Computed values

crystal	symmetry	functional	computed smallest direct gap [eV]
BaTiF6 (barium hexafluorotitanate)	R-3m	B3PW91	6.971